Simulation summary

Within RPBE ΔSCF on r²SCAN+rVV10 geometries, a C atom (bonded to 3 H and C; one of 2 alike) of intact adsorbed iPrOH on clean (111) surface of copper (coverage = 1.14/nm2) (remark: not checked against measurements; the hole is probably overscreened in this small cell) is found to have a core-level C 1s binding-energy shift (relative to C bonded to 3 H and C in gaseous iPrOH, a mean over 2 such atoms, after adding the adsorbate-free surface's work function) of -1.07 eV.
A C atom (bonded to H and 2 C) of intact adsorbed acetylacetone (enol) on fluorinated anatase TiO$_2$(101) slab with F densities of 5.2 nm⁻² (terminal) and 5.2 nm⁻² (bridging) (coverage = 0.86/nm2) was studied in PBEsol ΔSCF on r²SCAN+rVV10 geometries (remark: not checked against measurements; a bond of the surface opens), where its C 1s core-level shift (CLS) referenced to the C with H and 2 C as bonded neighbors in an isolated Hacac molecule equals 1.05 eV.
Within HSE06 ΔSCF on r²SCAN+rVV10 geometries, a C atom (in a molecule with no bond to the surface; bonded to 3 H and Ga; C-Ga 1.92 Å) of intact adsorbed GaMe3 on clean (10$\bar{1}$0) surface of β-Si$_3$N$_4$ (coverage = 0.76/nm2) (remark: not checked against measurements; partly dissociated, with a bond stretched by over 18%; at best metastable, as a reacted form is lower; less sure, as electrons probably drifted into a level that the hole pulls down; a charge-transfer final state, so the main line may lie higher) is found to have a ΔE$_B$(C 1s) relative to gas-phase TMGa (C bound to 3 H and Ga) of 2.43 eV.
Within HSE06 ΔSCF on r²SCAN+rVV10 geometries, a C atom (in a molecule with no bond to the surface; bonded to 3 H and Si; one of 6 alike) of intact adsorbed SiMe3(NHSiMe3) on a-HfO$_2$ functionalized with OH at 6.7 groups/nm² (coverage = 0.84/nm2) (remark: not checked against measurements; one small patch, and a learned potential made the glass) is found to have a core-level C 1s binding-energy shift (relative to C bonded to 3 H and Si in gaseous SiMe3(NHSiMe3)) of -0.80 eV.
Within r²SCAN ΔSCF on r²SCAN+rVV10 geometries, a C atom (in a molecule with no bond to the surface; bonded to H, 2 C and Zr; one of 5 alike) of intact adsorbed ZrCp(NMe2)3 on (101)-oriented α-cristobalite SiO$_2$ with surface concentrations of 2.4 × 10¹⁴ OSi(CH3)3/cm² and 2.4 × 10¹⁴ OH/cm² (coverage = 0.61/nm2) (remark: not checked against measurements; one of several forms of this termination) is found to have a core-level C 1s binding-energy shift relative to C bonded to H, 2 C and Zr in gaseous ZrCp(NMe2)3 of -0.72 eV, an initial-state part of the C 1s shift (relative to C bonded to H, 2 C and Zr in gaseous ZrCp(NMe2)3) of -0.09 eV and a final-state (screening) part of the C 1s shift (relative to C bonded to H, 2 C and Zr in gaseous ZrCp(NMe2)3) of -0.63 eV.
Within PBEsol ΔSCF on r²SCAN+rVV10 geometries, a C atom (in C6H14NSi; bonded to H, N and 2 C; one of 2 alike) of reacted SiH3(NiPr2) (split into C6H14NSi (on Ta) and 3 × H (on Ta)) on clean (110) surface of tantalum (coverage = 0.81/nm2) (remark: not checked against measurements; other products may be lower; a charge-transfer final state, so the main line may lie higher) is found to have a core-level C 1s binding-energy shift (relative to C bonded to H, N and 2 C in gaseous SiH3(NiPr2), after adding the adsorbate-free surface's work function) of -1.14 eV.
A C atom (in C4H10Al; bonded to 2 H, C and Al; one of 2 alike) of reacted AlEt3 (split into C4H10Al (on Ge) and C2H5 (on Ge)) on unpassivated germanium (100) in the p(2×2) tilted-dimer structure (coverage = 0.78/nm2) was studied in PBEsol ΔSCF on r²SCAN+rVV10 geometries (remark: not checked against measurements; other products may be lower), where its C 1s CLS (ref. C bonded to 2 H, C and Al in AlEt3 gas) equals -1.05 eV.
Within r²SCAN ΔSCF on r²SCAN+rVV10 geometries, a C atom (bonded to 2 H, O and C; C-O 1.41 Å, C-C 1.52 Å; one of 3 alike) of intact adsorbed Ti(OEt)4 on hydroxylated α-Al$_2$O$_3$(0001) termination with 15.3 μ-OH/nm² (coverage = 0.73/nm2) (remark: not checked against measurements) is found to have a core-level C 1s binding-energy shift (relative to C bonded to 2 H, O and C in gaseous Ti(OEt)4) of -0.74 eV, an initial-state part of the C 1s shift (relative to C bonded to 2 H, O and C in gaseous Ti(OEt)4) of 0.04 eV and a final-state (screening) part of the C 1s shift (relative to C bonded to 2 H, O and C in gaseous Ti(OEt)4) of -0.78 eV.
A C atom (bonded to 2 O and C) of intact adsorbed acetic acid on wurtzite ZnO(10$\bar{1}$0) face after fluorination to 11.9 F atoms per nm² (coverage = 0.75/nm2) was studied in HSE06 ΔSCF on r²SCAN+rVV10 geometries (remark: not checked against measurements; the surface is metastable, as it has a lower form; less sure, as electrons probably drifted into a level that the hole pulls down), where its C 1s core-level shift with respect to C bound to 2 O and another C in gaseous AcOH equals 0.46 eV.
A C atom (bonded to O and Co, and to Ti of the surface; one of 2 alike) of intact adsorbed CoCp(CO)2 on bare TiN(100) (coverage 0.86 per nm²) was studied in PBEsol ΔSCF on r²SCAN+rVV10 geometries (remark: not checked against measurements; partly dissociated, with a bond stretched by over 18%), where its C 1s CLS (ref. C bonded to O and Co in gaseous Co(C5H5)(CO)2, work function of the adsorbate-free surface added) equals -3.90 eV.
A C atom (in CH2O2; bonded to H and 2 O, and to Si of the surface) of reacted HCOOH (inserted into a surface Si-Si bond) on Si(100)-(2×1), with one F on each dimer atom (coverage 0.85 per nm²) was studied in HSE06 ΔSCF on r²SCAN+rVV10 geometries (remark: not checked against measurements; other products may be lower), where its C 1s BE relative to that of C coordinated to H and 2 O in HCOOH vapor equals -2.33 eV.
Within r²SCAN ΔSCF on r²SCAN+rVV10 geometries, a C atom (bonded to 2 H, N and C) of intact adsorbed HNEtMe on clean (0001) surface of ruthenium (coverage = 0.99/nm2) (remark: not checked against measurements) is found to have a core-level C 1s binding-energy shift (relative to C bonded to 2 H, N and C in gaseous HNEtMe, after adding the adsorbate-free surface's work function) of -0.51 eV, an initial-state part of the C 1s shift (relative to C bonded to 2 H, N and C in gaseous HNEtMe, after adding the adsorbate-free surface's work function) of 1.93 eV and a final-state (screening) part of the C 1s shift (relative to C bonded to 2 H, N and C in gaseous HNEtMe, after adding the adsorbate-free surface's work function) of -2.44 eV.
A C atom (bonded to 3 H and Pt; C-Pt 2.07 Å) of adsorbed Pt(MeCp)Me3 (with a ligand detached from its metal) on clean AlN(10$\bar{1}$0) surface (coverage = 1.08/nm2) was studied in PBEsol ΔSCF on r²SCAN+rVV10 geometries (remark: not checked against measurements; partly dissociated, with a bond stretched by over 18%), where its core-level C 1s binding-energy shift (relative to C bonded to 3 H and Pt in gaseous Pt(MeCp)Me3) equals 0.58 eV.
A C atom (in C5H7O2; bonded to 3 H and C; one of 2 alike) of reacted acetylacetone (enol) (split into C5H7O2 (on C) and H (on C)) on bare (100) face of diamond, reconstructed 2×1 with symmetric dimers (coverage = 0.99/nm2) was studied in PBEsol ΔSCF on r²SCAN+rVV10 geometries (remark: not checked against measurements; other products may be lower), where its C 1s chemical shift relative to C bonded to 3 H and C in gas-phase Hacac, mean of 2 such atoms equals -0.95 eV.
Within CCSD(T) with a fixed core hole on r²SCAN+rVV10 geometries, a C atom (bonded to 2 H and 2 C; the lower in binding energy of 2 such) of gaseous butanethiol (BuSH) (free molecule) is found to have a carbon 1s core-electron binding energy shift (ΔCEBE) from C bonded to 4 H in gaseous CH$_4$ of -0.21 eV.
A C atom (in C2H5; bonded to 2 H and C, and to 3 Ta of the surface) of reacted EtSH (split into C2H5 (on Ta), S (on Ta) and H (on Ta)) on bare θ-TaN(0001), ending in Ta (coverage = 1.12/nm2) was studied in PBEsol ΔSCF on r²SCAN+rVV10 geometries (remark: not checked against measurements; the surface is metastable, as it has a lower form; other products may be lower), where its core-level C 1s binding-energy shift (relative to C bonded to 2 H, C and S in gaseous EtSH, after adding the adsorbate-free surface's work function) equals -1.55 eV.
A C atom (in C10H9Ni; bonded to H and 2 C, and to Mo of the surface; one of 3 alike) of reacted NiCp2 (split into C10H9Ni (on Mo) and H (on Mo)) on clean (110) surface of molybdenum (coverage = 0.89/nm2) was studied in RPBE ΔSCF on r²SCAN+rVV10 geometries (remark: not checked against measurements; other products may be lower), where its XPS chemical shift of C 1s vs. C bonded to 4 H in CH$_4$(g) (adsorbate-free surface work function added) equals -2.52 eV.
Within HSE06 ΔSCF on r²SCAN+rVV10 geometries, a C atom (in C7H12NZr; bonded to 3 H and N; one of 2 alike) of the adsorbed product of the step O-Zr(C5H5)(NMe2)2* → O-ZrH(C5H5)(NMe2)* + MeN=CH2 (earlier: ZrCp(NMe2)3 binds at O-H and loses NMe2 as HNMe2) on hydroxylated m-ZrO$_2$($\bar{1}$11) at a bridging OH coverage of 4.5 nm⁻² (coverage = 0.75/nm2) (remark: not checked against measurements; the product may have lower forms) is found to have a C 1s XPS peak shift on the binding-energy scale, referenced to the C site bonded to 3 H and N in the gas-phase ZrCp(NMe2)3 precursor of -0.71 eV.
A C atom (in C2H6Al; bonded to 3 H and Al) of the adsorbed product of the step AlMe3 → AlMe2* + Me* on clean (111) surface of rhodium (coverage = 1.01/nm2) was studied in RPBE ΔSCF on r²SCAN+rVV10 geometries (remark: not checked against measurements; the product may have lower forms), where its C 1s CLS (reference: C bonded to 3 H and Al in TMAl gas, WF of the adsorbate-free surface added) equals -0.95 eV.
Within PBEsol ΔSCF on r²SCAN+rVV10 geometries, a C atom (in C2H5Zn; bonded to 3 H and C) of the adsorbed product of the step ZnEt2 → ZnEt* + Et* on clean (0001) surface of cobalt (coverage = 1.19/nm2) (remark: not checked against measurements; the product may have lower forms; the hole is probably overscreened in this small cell; a charge-transfer final state, so the main line may lie higher) is found to have a C 1s core-level shift vs. C bonded to 3 H and C in gaseous DEZ (adsorbate-free surface work function added) of -0.82 eV.
Within PBEsol ΔSCF on r²SCAN+rVV10 geometries, a C atom (bonded to 3 H and O) of intact adsorbed MeOH on hydroxylated (010) surface of β-Ga$_2$O$_3$ with OH densities of 5.8 nm⁻² (terminal) and 5.8 nm⁻² (bridging) (coverage = 0.73/nm2) (remark: not checked against measurements) is found to have a C 1s core-level shift (CLS) with respect to carbon bonded to 3 H and one O in the free methanol molecule of -0.70 eV.
Within HSE06 ΔSCF on r²SCAN geometries, a Si-for-B substitution adjacent to a C-for-As substitution in zinc-blende BAs (charge 0, atom: C with 3 B at 1.72 Å and 1 Si at 1.89 Å, part of the defect) (remark: such values missed their lab check; one k-point can split like atoms by about 0.3 eV) is found to have a C 1s BE shift referenced to the carbon-on-arsenic defect with charge -1 of 0.66 eV.
Within HSE06 ΔSCF on r²SCAN+rVV10 geometries, a C atom (in C2H5Zn; bonded to 2 H, C and Zn) of the adsorbed product of the step O-H* + ZnEt2 → O-ZnEt* + C2H6 on GaN(0001) with 0.75 ML OH and 0.25 ML H$_2$O together capping every top Ga atom (coverage = 0.95/nm2) (remark: not checked against measurements; the slab has an unscreened polarization field; the surface is metastable, as it has a lower form; the product may have lower forms) is found to have a core-level C 1s binding-energy shift relative to C bonded to 2 H, C and Zn in gaseous ZnEt2 of -1.47 eV.
Within r²SCAN ΔSCF on r²SCAN+rVV10 geometries, a C atom (in C2H6N; bonded to 3 H and N; one of 2 alike) of reacted ZrCp(NMe2)3 (split into C9H17N2Zr (on Ir) and C2H6N (on Ir)) on clean (111) surface of iridium (coverage = 0.98/nm2) (remark: not checked against measurements; other products may be lower) is found to have a C 1s XPS chemical shift vs. C bonded to 3 H and N in gas-phase CpZr[N(CH3)2]3 (adsorbate-free surface work function added) of -0.18 eV.
Within HSE06 ΔSCF on r²SCAN+rVV10 geometries, a C atom (bonded to H and 2 O) of intact adsorbed HCOOH on clean InP(110) surface (coverage = 0.68/nm2) (remark: not checked against measurements; less sure, as electrons probably drifted into a level that the hole pulls down) is found to have a C 1s BE relative to that of C coordinated to H and 2 O in HCOOH vapor of -1.94 eV.
Within PBEsol ΔSCF on r²SCAN+rVV10 geometries, a C atom (bonded to H and 2 C; one of 5 alike) of intact adsorbed aniline on amorphous Ta2O5 with 4.7 OH per nm² (coverage 0.79 per nm²) (remark: not checked against measurements; one small patch, and a learned potential made the glass; the surface is metastable, as it has a lower form) is found to have a C 1s XPS chemical shift vs. C bonded to H and 2 C in gaseous aniline, mean of 5 such atoms of -0.49 eV.
A C atom (in C4H10AlO; bonded to 3 H and C; one of 2 alike) of the adsorbed product of the step AlMe2(OiPr) → AlMe(OiPr)* + Me* on clean (110) surface of tungsten (coverage = 0.88/nm2) was studied in PBEsol ΔSCF on r²SCAN+rVV10 geometries (remark: not checked against measurements; the product may have lower forms), where its core-level C 1s binding-energy shift (relative to C bonded to 3 H and C in gaseous AlMe2(OiPr), after adding the adsorbate-free surface's work function) equals -0.47 eV.